First-principles data

| crystal | space group | case | theory | remark | result |
|---|---|---|---|---|---|
| ordered BeZn₀.₅Cd₀.₅Te₂ | Pc | - | TASK | - | theoretical bandgap energy 2.96 eV |
| Ti₆RhTe₂ | P6̄2m | - | GGA-PBEsol | - | average volume per atom 17.4 A^3/atom |
| LaHfP2 | R-3m | on the lattice of SrHfP2 | GGA-PBEsol | - | phonon-limited basal-plane resistivity at 300 K 18.09 micro-ohm cm; ρ_ph(300 K) along c 21.02 micro-ohm cm; electron-phonon coupling constant λ 0.325; electron mean free path at 300 K 8.403 nm |
| Cs₂PbF₆ | P3̄m1 | P = 1.5 GPa | HSE06 hybrid DFT | - | theoretical direct band gap 5.915 eV |
| HfV₃Al₂C₂ | P3m1 | - | mBEEF | - | average volume per atom 12.9 A^3/atom |
| Mo2IrNiCu2Al2 | P-4m2 | - | PET-OMat-S (machine-learned potential) | doubtful: it relaxed to a cell whose proportions differ from the given one's by over 8% | average volume per atom 13.7 A^3/atom |
| HfSnS₂Se₂ | P3̄m1 | biaxially strained by -1% in the (0001) plane | rev-vdW-DF2 | without LO-TO splitting | maximum zone-center phonon frequency (no LO-TO splitting) 339 cm-1 |
| Nb₃Zn | Pm3̄m | cell parameters taken from Zr₃Zn | GGA-PBEsol | - | minimum optical phonon frequency ω_min at the Γ point (imaginary modes negative) 127.5 cm-1 |